r2SCAN+rVV10 gives a CuSbP2S6 monolayer with the CuInP2S6 prototype structure (uniform polarization reversal at fixed lattice, starting with the dipole pointing up, s is the path length over all atoms) (remark: not checked against measurements) a mobile-cation height above the midplane at s = 0.32 Å of 1.13 Å, a mobile-cation height above the midplane at s = 0.69 Å of 0.84 Å, a mobile-cation height above the midplane at s = 1.06 Å of 0.54 Å, a mobile-cation height above the midplane at s = 1.45 Å of 0.34 Å, a mobile-cation height above the midplane at s = 1.71 Å of 0.22 Å and a mobile-cation height above the midplane at s = 2.08 Å of 0.00 Å.